Calculated properties

Q: What does DFT-r2SCAN give for orthorhombic La1 N2 Sb1 Zr4 in Cmcm, orthorhombic?
A: The shear modulus of elasticity is 59 GPa and the modulus of elasticity in tension is 152 GPa.

Q: What does DFT-r2SCAN give for tetragonal Ir1 Pr2 Zr1 in P4/nmm, tetragonal?
A: The shear modulus of elasticity is 19 GPa and the modulus of elasticity in tension is 52 GPa.

Q: What does r2SCAN+rVV10 give for Ba2GaGeN in P21/m?
A: The shear modulus of elasticity is 26 GPa and the modulus of elasticity in tension is 65 GPa.

Task: estimate the DFT-r2SCAN result for trigonal copper barium tin sulfide in P3₁21, trigonal.
Answer: shear modulus of elasticity 28 GPa and modulus of elasticity in tension 72 GPa

Task: estimate the DFT-r2SCAN result for cubic La1 Pd6 Sn1 in Fm-3m, cubic.
Answer: shear modulus of elasticity 50 GPa and modulus of elasticity in tension 133 GPa

Q: What does DFT (LDA) give for orthorhombic Sc2 Si4 Ti3 in Pnma, orthorhombic?
A: The shear modulus of elasticity is 90 GPa and the modulus of elasticity in tension is 221 GPa.

Q: What does DFT-r2SCAN give for cubic rhenium monosilicide in P2₁3, cubic?
A: The shear modulus of elasticity is 99 GPa and the modulus of elasticity in tension is 264 GPa.

Task: estimate the DFT-r2SCAN result for hexagonal Ru3 Ta1 in P-6m2, hexagonal.
Answer: shear modulus of elasticity 60 GPa and modulus of elasticity in tension 169 GPa

Q: What does DFT-r2SCAN give for orthorhombic Al47 Mo7 Ti10 in Pmmm, orthorhombic?
A: The shear modulus of elasticity is 102 GPa and the modulus of elasticity in tension is 242 GPa.

Task: estimate the DFT-r2SCAN result for orthorhombic B1 W3 in Cmcm, orthorhombic.
Answer: shear modulus of elasticity 139 GPa and modulus of elasticity in tension 365 GPa

Q: What does DFT-PBEsol give for tetragonal Ag5 Ti2 V10 W3 in P4/mmm, tetragonal?
A: The shear modulus of elasticity is 40 GPa and the modulus of elasticity in tension is 112 GPa.

Q: What does DFT-r2SCAN give for orthorhombic Al3 As6 Ga2 In1 in C222, orthorhombic?
A: The shear modulus of elasticity is 42 GPa and the modulus of elasticity in tension is 106 GPa.

Task: estimate the r2SCAN+U result for Ni7Ga2O10 in Cm.
Answer: shear modulus of elasticity 98 GPa and modulus of elasticity in tension 253 GPa

Task: estimate the r2SCAN+rVV10 result for orthorhombic N4 Si1 Sn1 Zn2 in Pmn2₁, orthorhombic.
Answer: shear modulus of elasticity 92 GPa and modulus of elasticity in tension 236 GPa

Q: What does DFT-r2SCAN give for triclinic Cr7 O32 Pb8 Po1 in P1, triclinic?
A: The shear modulus of elasticity is 19 GPa and the modulus of elasticity in tension is 50 GPa.

Task: estimate the DFT-r2SCAN result for monoclinic O5 S1 Si1 in C2/c, monoclinic.
Answer: shear modulus of elasticity 79 GPa and modulus of elasticity in tension 198 GPa

Task: estimate the DFT-r2SCAN result for tetragonal Si1 Te4 Y4 in I4/m, tetragonal.
Answer: shear modulus of elasticity 28 GPa and modulus of elasticity in tension 68 GPa

Q: What does DFT-PBEsol give for tetragonal Ag1 Ga2 Ti7 in P4/mmm, tetragonal?
A: The shear modulus of elasticity is 65 GPa and the modulus of elasticity in tension is 166 GPa.

Q: What does DFT-r2SCAN give for ZrNbGa2Al2 in C2/m?
A: The shear modulus of elasticity is 74 GPa and the modulus of elasticity in tension is 184 GPa.

Q: What does r2SCAN+rVV10 give for cubic Li1 Na2 Sb1 in F-43m, cubic?
A: The shear modulus of elasticity is 16 GPa and the modulus of elasticity in tension is 40 GPa.

Q: What does DFT-r2SCAN give for Ta4Co5Sb5 in I-4?
A: The shear modulus of elasticity is 88 GPa and the modulus of elasticity in tension is 224 GPa.

Task: estimate the DFT-r2SCAN result for triclinic Al8 O17 Rb8 in P1, triclinic.
Answer: shear modulus of elasticity 37 GPa and modulus of elasticity in tension 94 GPa

Task: estimate the DFT-r2SCAN result for Yb3Ni7B2 in R-3m.
Answer: shear modulus of elasticity 71 GPa and modulus of elasticity in tension 181 GPa

Task: estimate the DFT-r2SCAN result for monoclinic Au1 Cr1 Te4 in P2₁/c, monoclinic.
Answer: shear modulus of elasticity 24 GPa and modulus of elasticity in tension 62 GPa

In experiments on VB2 (P6/mmm), the Young's modulus is 510 GPa.
Q: What does DFT-r2SCAN give for AlB2-type vanadium diboride in P6/mmm, hexagonal?
A: The shear modulus of elasticity is 257 GPa and the modulus of elasticity in tension is 597 GPa.

Task: estimate the DFT-PBEsol result for tetragonal Pt12 Th1 in I4/mmm, tetragonal.
Answer: shear modulus of elasticity 47 GPa and modulus of elasticity in tension 132 GPa

Task: estimate the DFT-r2SCAN result for orthorhombic N6 Ti5 in Cmmm, orthorhombic.
Answer: shear modulus of elasticity 184 GPa and modulus of elasticity in tension 449 GPa

Q: What does DFT-PBEsol give for hexagonal Ga3 La1 Pd2 in P6/mmm, hexagonal?
A: The shear modulus of elasticity is 52 GPa and the modulus of elasticity in tension is 136 GPa.

Task: estimate the DFT-PBEsol result for monoclinic Ta1 W3 in C2/m, monoclinic.
Answer: shear modulus of elasticity 135 GPa and modulus of elasticity in tension 351 GPa

Task: estimate the DFT-r2SCAN result for rhombohedral Ba3 Pb1 S6 Zr1 in R-3c, rhombohedral.
Answer: shear modulus of elasticity 28 GPa and modulus of elasticity in tension 72 GPa

Task: estimate the DFT-r2SCAN result for Zr5Sb4 in P63/mcm.
Answer: shear modulus of elasticity 51 GPa and modulus of elasticity in tension 134 GPa

Q: What does DFT-PBEsol give for orthorhombic O7 Pd1 Pr2 Sn1 in Imma, orthorhombic?
A: The shear modulus of elasticity is 85 GPa and the modulus of elasticity in tension is 219 GPa.